When Ti(NHMe)4, 150 °C is calculated with B3LYP-D3(BJ), the reaction energy ΔE on oxide is -1.03 eV.

When GeF2(NMe2)2, 200 °C is calculated with PBE-D3, the reaction energy ΔE on oxide is -0.23 eV, the log₁₀ of the selectivity S for oxide is 2.52, the log10 hole-coating exposure (Pa·s) is 1.67 and the log10 fractional coverage, slower-reacting surface is -1.67.

When the boron compound B(SCC(F)(F)F)3 at 450°C is calculated with B3LYP-D3(BJ), the reaction energy ΔE on oxide is -0.68 eV.